- TaNbMoSi6 (P2), neutral Si vacancy (next to 1 Mo, 1 Nb, 9 Si and 3 Ta), 36-atom cell: DFT (PBE) average outward relaxation of the first-neighbor shell around the defect -0.038 Å, maximum atomic displacement in the host lattice 0.161 Å
- ferroselite (FeSe2), neutral Se-on-Fe antisite defect, supercell size: 24 atoms, chemical potential limit: Fe-rich: DFT (PBEsol) energy of formation 5.1 eV
- Mo, (111) thin film, ~8 Å thick, outermost Mo replaced by Fe: vdW-DF2 calculated band gap 0.0 eV
- orthorhombic RuWO4 (Cmmm), (100) slab, 10.2 Å thick film: DFT (PBE) γ_surf 1.5 J/m^2
- rhombohedral Ge3C (R3m), (11-20) slab, 7.3 Å thick film: DFT (PBE) average nearest-neighbor distance 2.098 Å, slab thickness between the outermost nuclei 6.891 Å, smallest interatomic separation 1.925 Å
- cubic Cu4ScY3 (Im-3m): DFT (PBEsol) theoretical density 6.116 g/cm³, average nearest-neighbor distance 2.922 Å, lattice parameter a 6.748 Å, Y–neighbour distance averaged over the 8 closest atoms 2.922 Å, Sc–neighbour distance averaged over the 8 closest atoms 2.922 Å
- Sr2ZrTiO6 (Amm2): DFT (r2SCAN) calculated band gap 3.2 eV
- trigonal Ga3InTeSe3 (P3m1): PBE0 calculated widest band gap in the vicinity of the Fermi level 1.300 eV, calculated highest occupied to lowest unoccupied eigenvalue gap 1.300 eV
- cubic BAs (F-43m), neutral B vacancy, 32-atom cell, As-rich: DFT (PBE) energy of formation 2.4 eV
- SnHfGe2 (R3m), (11-20) surface, 4.3 Å film: DFT-LDA (remark: doubtful: the cells may differ in a second way, such as a distortion that only some of them made, so their differences needn't come from the stated change) work function 3.9 eV
- cubic In2ZnS4 (Fd-3m), neutral In vacancy, 28-atom supercell: DFT (PBEsol) maximum local spin moment 0.169 μ_B
- Cd2Zn3S5 (R3m), (11-20) surface, 5.9 Å film: PBEsol+D3(BJ) calculated smallest direct gap 2.539 eV
- orthorhombic TlAgTe (Pnma), Cd substitutional on Tl, x_Cd = 25%: DFT (r2SCAN) lattice parameter a 9.099 Å, cell parameter along the b axis 4.771 Å, c lattice constant 7.795 Å, average distance from the impurity site to the 14 nearest atoms 3.554 Å, per-atom volume change ΔV/V0 -1.057 %
- orthorhombic tridymite (SiO2) (C2221), (110) slab, 4.4 Å thick film: DFT (PBE) γ_surf 0.5 J/m^2 [experiment: SiO2 (amorphous): mean surface energy = 0.27 J/m² (surface enthalpy)]
- BSb (F-43m), (110) surface, 7.4 Å film: r2SCAN+D3(BJ) γ_surf 1.5 J/m^2
- rhombohedral PdFe (R-3m), (10-10) slab, 5.5 Å thick film: DFT (PBE) average nearest-neighbor distance 2.535 Å, slab thickness between the outermost nuclei 4.743 Å, smallest interatomic separation 2.467 Å
- trigonal MoWS3Te (P3m1), Bi substitutional on Te, site fraction 1/4: PBE+D3(BJ) lattice parameter a 3.220 Å, c lattice constant 12.54 Å, average distance from the impurity site to the 3 nearest atoms 2.907 Å, per-atom volume change ΔV/V0 -0.084 %
- trigonal MoHfC (P3m1): MACE-MPA-0 (machine-learned potential) bulk modulus 213 GPa
- orthorhombic NbTaN2 (Pmma), Zr substitutional on Nb, site fraction 1/8: LAK (remark: doubtful: it includes the strain energy of another functional's geometry) substitution energy E_sub -1.1 eV
- YScIn2N4 (C2/m), (010) surface, 6.7 Å film: MACE-MPA-0+D3(BJ) (machine-learned potential) γ_surf 2.0 J/m^2
- tetragonal Ni2B (I4/mcm), neutral B vacancy, supercell size: 24 atoms, chemical potential limit: Ni-rich: MACE-MPA-0 (machine-learned potential) energy of formation 0.3 eV
- BiOBr, Sn substitutional on Bi in a sheet, site fraction 1/8: DFT (PBEsol) (remark: doubtful) EA 5.8 eV
- rhombohedral Si2CGe (R3m), As substitutional on Ge, site fraction 1/7: DFT (PBEsol) (remark: doubtful: it includes the strain energy of another functional's geometry) substitution energy E_sub 0.0 eV
- GaAs, (110) slab, 10.2 Å thick film: Tersoff (force field) γ_surf 0.9 J/m^2 [experiment: surface energy = 0.86 J/m² (zinc-blende, (110) face)]